Simulation summary

We ran transition-state theory on HSE06-D3(BJ)//r2SCAN+rVV10 on the reaction N-H* + BuCHCH2 → N-(BuCHCH2·H)* (BuCHCH2 = 1-hexene) on amorphous Si3N4 surface with 4.3 NH2 nm⁻² and 4.3 NH nm⁻² (supercell area 1.16 nm², p_gas = 10 Pa) (remark: r2SCAN+rVV10 missed its lab check on sticking probabilities; its edge-sharing tetrahedra may be unusually reactive; one patch of a glass that a learned potential made; the slab has a lower form) and found that its Arrhenius activation energy of the reaction from the adsorbed state at 250 °C is 2.17 eV, its log10 of the surface reaction rate constant relative to the adsorbed state, k in s⁻¹, T = 250 °C is -10.5, its log10 of the backward rate constant (s⁻¹) at 250 °C is -11.4 and its log10 of the probability of reaction per gas-surface collision at 250 °C is -20.7. When wurtzite GaN containing 16.7 at.% gadolinium relative to total cations ((0001) epitaxial film, biaxial strain of +1%, alloy modelled by one Ga40Gd8N48 SQS, spatially uniform P reversal passing through hexagonal BN-like layers) is calculated with DFT-LDA (remark: not checked against measurements), the energy barrier to polarisation reversal, ΔEb is 410.2 meV per formula unit and the energy offset of the reversed-polarization state from the starting state, without dopant migration is 3.2 meV per formula unit. We ran PBEsol + Boltzmann transport on Al-terminated L12 Al3Sc(100) with one adsorbed Cl atom per cell (A = 134 Å² per surface cell) (remark: the same calculation in r2SCAN missed its lab check on pure metals) and found that its 1 - p (0 for a specular surface) is 0.155, its slope of film resistivity versus inverse thickness per surface, thick-film limit is 4.13 μΩ cm nm, its diffuse scattering cross section per defect is 18.2 Å² and its increase in ρt over the clean surface, normalized to 1 defect per nm² is 4.84 μΩ cm nm. When Ba_Ge in rhombohedral GeTe is calculated with r2SCAN+rVV10, the Bader charge of the Ba atom in charge state 0 is 1.32 e. When an isolated pair of neutral Co and Ag atoms (lowest electronic state found, relative to the separate atoms) is calculated with scalar-relativistic ωB97M-V (remark: not checked against measurements), the pair interaction energy at an interatomic distance of 1.3 Å is 35.77 eV, the pair interaction energy at an interatomic distance of 1.4 Å is 23.20 eV, the pair interaction energy at an interatomic distance of 1.5 Å is 14.83 eV, the pair interaction energy at an interatomic distance of 1.6 Å is 9.223 eV, the pair interaction energy at an interatomic distance of 1.8 Å is 2.855 eV and the pair interaction energy at an interatomic distance of 2 Å is 0.156 eV. When an S atom (bonded to H and C, and to Hf of the surface) of intact adsorbed BuSH on OH-terminated amorphous HfO2 (6.7 OH nm⁻²) (at a coverage of 0.84/nm²) is calculated with r2SCAN+rVV10 (remark: one small patch, and a learned potential made the glass), the S-H bond distance is 1.35 Å, the S-C bond distance is 1.83 Å, the d(S–Hf_surf) is 2.99 Å and the vertical distance above the highest heavy atom of the adsorbate-free surface is -1.0 Å. When a Ru atom (in C8H10O2Ru; bonded to 6 C, and to 3 Mo of the surface) of the adsorbed product of the step Ru(dmbd)(CO)3 → Ru(dmbd)(CO)2* + CO* (dmbd = 2,3-dimethylbutadiene) on pristine Mo(110) (at a coverage of 0.89/nm²) is calculated with r2SCAN+rVV10 (remark: the product may have lower forms), the shortest Ru–C bond length is 2.02 Å, the longest Ru–C bond length is 2.24 Å, the minimum adsorbate–substrate bond length d(Ru–Mo) is 2.67 Å, the maximum bond length r_max(Ru–Mo_surf) is 2.71 Å and the vertical distance above the highest heavy atom of the adsorbate-free surface is 2.1 Å. When the 90 O atoms in a-InGaZnO (In:Ga:Zn = 5:1:6) (no defects, quench #1) is calculated with HSE06 on r2SCAN geometries (remark: such values missed their lab check; a learned potential made the glass), the mean absolute ¹⁷O NQCC (C_Q) over all O nuclei is 3.03 MHz, the mean oxygen-17 quadrupolar coupling magnitude C_Q for the 17 atoms with 3 metal nearest neighbours is 4.18 MHz and the mean oxygen-17 quadrupolar coupling magnitude C_Q for the 72 atoms with 4 metal nearest neighbours is 2.77 MHz. When an O vacancy near the interface of amorphous SiO2 on amorphous InGaZnO4 (1.6 Å into the amorphous SiO2 from interface 1, at a site bonded to 2 Si + 1 Zn) is calculated with HSE (remark: one site in one model; one charge is only metastable; this method missed its lab check; includes rebonding), the configuration-coordinate difference ΔQ between the +2 and 0 charge states is 28.3 amu^½ Å. We ran LC-ωPBE-D3(BJ)/SMD//B3LYP-D4 with no outer waters and a literature proton hydration energy on the aqueous equilibrium HI ⇌ I⁻ + H⁺ (remark: the same calculation in ωB97M-V/SMD missed its lab check; the method's mean absolute error on like measurements is 3.8 log units) and found that its −log₁₀ Ka (T = 25 °C) is -6.3. When aluminum interstitial in amorphous Ta50Si20N30 (atom relaxed after insertion at the largest voids, unweighted mean over sites) is calculated with PBEsol on r2SCAN geometries (remark: not checked against measurements; a learned potential made the glass), the solution energy with respect to elemental bulk Al is 0.61 eV. When an In atom (neighbours O at 2.12, 2.12, 2.13, 2.19, 2.49 and 2.52 Å; nearest metal Zn at 3.00 Å; 4.62 Å from the defect) at an O vacancy (charge +1; the missing O was bonded to 2 In and 1 Ga; nearest metals In at 2.0 Å, Ga at 2.0 Å, In at 2.1 Å, Ga at 3.3 Å and Zn at 3.5 Å) in melt-quenched amorphous InGaZnO4 (quench rate 3 K/ps) is calculated with HSE06 on r2SCAN geometries (remark: not checked against measurements; a learned potential made the glass; it may ionize in a larger cell; this method's Ga and In couplings were 30 to 70% too small in two measured radicals; the isotropic part lacks core polarization; this form is never the stable one in HSE06), the isotropic hyperfine constant A_iso of ¹¹⁵In is 80.3 MHz, the ¹¹⁵In HFCC (smallest-magnitude principal component) is 78.8 MHz, the intermediate-magnitude principal value of the ¹¹⁵In hyperfine tensor is 78.9 MHz and the largest-magnitude principal value of the ¹¹⁵In hyperfine tensor is 83.3 MHz.